formula; space group; system; functional; remark; result
Ba2MgBiSb; Cmc2_1, orthorhombic; C_Bi center; DD-RSH-CAM; -; "(0/+) defect level above the top of the valence band 0.10 eV; (0/+) defect level below the bottom of the conduction band 1.15 eV; (-/0) defect level above the top of the valence band 0.81 eV; (-/0) defect level below the bottom of the conduction band 0.44 eV"
gallium niobate (GaNbO4); C2/m, monoclinic; O_i center; r2SCAN with HSE06 band edges; -; (+/2+) defect level above the top of the valence band 0.81 eV
dysprosium oxyfluoride (DyOF); R-3m, rhombohedral; V_Dy center; HSE; 4f levels left out; (+/3+) defect level above the top of the valence band 0.78 eV
hexagonal boron nitride; -; B_N center; HSE; further charges may be stable; "(0/+) defect level above the top of the valence band 0.55 eV; (0/+) defect level below the bottom of the conduction band 4.97 eV; (-/0) defect level below the bottom of the conduction band 2.15 eV; (2-/-) defect level above the top of the valence band 4.41 eV; (2-/-) defect level below the bottom of the conduction band 1.11 eV"
wolframite-type scandium tantalate; -; W_Ta center; r2SCAN with HSE06 band edges; -; "(0/+) defect level above the top of the valence band 4.20 eV; (0/+) defect level below the bottom of the conduction band 1.60 eV; (-/0) defect level above the top of the valence band 4.66 eV; (-/0) defect level below the bottom of the conduction band 1.15 eV; (2-/-) defect level above the top of the valence band 5.09 eV; (2-/-) defect level below the bottom of the conduction band 0.71 eV"
Rb2MoO2F4; Ama2, orthorhombic; vanadium-on-Mo substitution; r2SCAN with HSE06 band edges; -; (0/+) defect level above the top of the valence band 1.97 eV
In2Ge2O7; Fd-3m; Ge vacancy; r2SCAN with HSE06 band edges; -; "(3+/4+) defect level above the top of the valence band 0.85 eV; (3+/4+) defect level below the bottom of the conduction band 2.23 eV"
tetragonal scheelite BVO; -; vanadium-on-Bi antisite defect; r2SCAN with HSE06 band edges; -; "(+/2+) defect level above the top of the valence band 1.12 eV; (+/2+) defect level below the bottom of the conduction band 2.17 eV; (0/+) defect level above the top of the valence band 1.69 eV; (0/+) defect level below the bottom of the conduction band 1.60 eV; (-/0) defect level above the top of the valence band 2.39 eV; (-/0) defect level below the bottom of the conduction band 0.90 eV"